We ran ωB97X-D3(BJ) on the transition state of the gas-phase ligand metathesis of CrO₂Cl₂ with AlH(CH₃)₂ yielding CrH(O)₂Cl and Al(CH₃)₂Cl (singlet pathway, elementary step 1 of 2) and found that its chromium–chlorine distance for the bond that the reaction cleaves is 2.16 Å, its Mayer bond order (MBO) of the Cr–Cl bond cleaved during the reaction is 0.91, its aluminum–hydrogen distance for the bond that the reaction cleaves is 1.60 Å, its Mayer bond order (MBO) of the Al–H bond cleaved during the reaction is 0.88, its chromium–hydrogen distance for the bond that the reaction forms is 2.88 Å and its Mayer bond order of the Cr–H bond formed in the reaction is 0.07.